Simulation summary

[r²SCAN] tetragonal Pd14MnMg in #123, neutral V(Pd) defect (site 4 of 5), 32-atom cell, chemical potentials of the pure elements: defect formation energy = 1.39 eV
[AK13] cubic titanium(IV) sulfide in #227, Se(Ti) defect, 1 out of 16: calculated widest gap near the Fermi level = 0.215 eV, calculated gap between filled and empty levels = 0.215 eV [measured: undoped TiS2 (CdI2 type, P-3m1): band gap 0.3 eV (single crystal)]
[MACE-MPA-0 (machine-learned potential)] orthorhombic SnAg4Au(110) in #38, t_film = 7.7 Å (remark: doubtful: the cells may differ in a second way, such as a distortion that only some of them made, so their differences needn't come from the stated change): surface energy = 0.50 J/m²
[PBEsol+SOC] rhombohedral PuSrO4(11-20) in #166, t_film = 5.8 Å (remark: doubtful: differences from other cells or methods may come from unequal k-meshes, smearings or other settings): surface energy = 0.80 J/m²